Simulation summary

formula & case & functional & remark & A$_{iso}$(²⁹Si) [MHz] & A$_{dip}$(²⁹Si) (A∥ = A$_{iso}$ + 2A_dip) [MHz] \\
\hline
Si & Au interstitial, charge 0, spin 1/2, about Td symmetry, nucleus: Si with 4 Si at 2.34 to 2.44 Å and 1 Au at 2.49 Å, 2.49 Å from the atom with the most spin, mean of 4 alike & DD-PBE0 on HSE06 geometries & this charge is never the stable one; probably depends on the cell's size; the isotropic part lacks core polarization & -48.1 & 0.54 \\